{"formula": "Ba8Al10O5(BO3)12", "sg": "P-1", "xc": "HSE06", "calculated min. direct gap [eV]": 6.25, "calculated electronic band gap Eg with SOC included [eV]": 6.25}
{"formula": "NaY(CO3)F2", "sg": "Pnma", "xc": "HSE06", "calculated min. direct gap [eV]": 7.53, "calculated electronic band gap Eg with SOC included [eV]": 7.34}
{"formula": "Sr2Ca(PO4)2", "sg": "R-3m", "xc": "HSE06", "calculated min. direct gap [eV]": 7.57, "calculated electronic band gap Eg with SOC included [eV]": 7.40}
{"formula": "Rb3LaPu2Te6", "sg": "C2/m", "xc": "r²SCAN+rVV10", "calculated min. direct gap [eV]": 0.95}
{"formula": "PdCr6S8", "sg": "R-3", "xc": "HSE06", "calculated min. direct gap [eV]": 0.86}
{"formula": "Sr2AlWO6", "sg": "I4/mmm", "xc": "HSE06", "calculated min. direct gap [eV]": 1.20}
{"formula": "Na2PrSmSe4", "sg": "P2/m", "xc": "HSE06", "remark": "4f levels left out", "calculated min. direct gap [eV]": 2.52}
{"formula": "Pb2CuCl6", "sg": "P21/c", "xc": "r²SCAN+rVV10", "calculated min. direct gap [eV]": 1.12, "calculated electronic band gap Eg with SOC included [eV]": 1.07}
{"formula": "Li2InVF6", "sg": "P1", "xc": "HSE06", "calculated min. direct gap [eV]": 3.34}
{"formula": "CsNpF6", "sg": "R-3", "xc": "r²SCAN+U", "calculated min. direct gap [eV]": 2.06, "calculated electronic band gap Eg with SOC included [eV]": 1.85}
{"formula": "C6H15N3OP2", "sg": "P-3", "xc": "HSE06", "calculated min. direct gap [eV]": 5.55, "calculated electronic band gap Eg with SOC included [eV]": 5.53}
{"formula": "Sc2Te3", "sg": "R-3", "xc": "HSE06", "calculated min. direct gap [eV]": 1.05, "calculated electronic band gap Eg with SOC included [eV]": 0.56, "calculated direct gap Eg,dir with spin-orbit coupling included [eV]": 0.70}
{"formula": "CaMgBr4", "sg": "P2/m", "xc": "HSE06", "calculated min. direct gap [eV]": 5.24, "calculated electronic band gap Eg with SOC included [eV]": 5.12, "calculated direct gap Eg,dir with spin-orbit coupling included [eV]": 5.12}
{"formula": "Ca2CuRh3O8", "sg": "Cm", "xc": "r²SCAN+U", "calculated min. direct gap [eV]": 0.26}
{"formula": "Cs2KCrH6", "sg": "Fm-3m", "xc": "r2SCAN", "calculated min. direct gap [eV]": 3.36}
{"formula": "C12H8Br2O2S", "sg": "C2/c", "xc": "r²SCAN+rVV10", "calculated min. direct gap [eV]": 3.62}